Calculated properties

bare C54-TiSi2(001), surface Ti atom (bonded to 8 Si, and to Br of the adsorbate; 0.1 Å above the adsorbate-free surface's top heavy atom; one of 2 alike) beside intact adsorbed TiBr4, coverage 0.64 per nm² by PBEsol ΔSCF on r2SCAN+rVV10 geometries (remark: its lab check passed, but had no case like this; the thin slab distorts; the surface is metastable, as it has a lower form; partly dissociated, with a bond stretched by over 18%; its calibration, in a metal, may not carry over) => core-level Ti 2p3/2 binding energy (from the Fermi level, calibrated to one measured line) 454.01 eV
polar orthorhombic (Pca21) ZrO2 with N on 3.12% of the anion sites and Cl on 3.12% of the anion sites, stress-free, Zr32O60N2Cl2 cell, uniform polarization reversal with oxygen crossing the cation planes, through Pbcm by r2SCAN+rVV10 (remark: not checked against measurements) => switching barrier 110.3 meV per formula unit, energy of the reversed state relative to the start, with the dopants left in place 5.9 meV per formula unit, spontaneous polarization (half the charge switched along c) 62.4 μC/cm²
pristine (0001) facet of Re, ordered monolayer of the thiol C12H26S (R-SH → RS* + ½ H2, R = dodecyl), coverage 3.81 molecules nm⁻², 1 per surface cell by optB88-vdW on rev-vdW-DF2 geometries (remark: not checked against measurements; noisy by about 0.05 eV) => work function of the uncoated surface 5.26 eV
Al1 N1, Si substitutional on Al adjacent to an Al vacancy (Si(Al)–V(Al)), spin state with total moment 3 μB for defect charge +1 and 2 μB for defect charge 0 by HSE06 (remark: the spin is unsure) => transition level above valence band (+1/0) 1.34 eV, transition level below conduction band (+1/0) 4.26 eV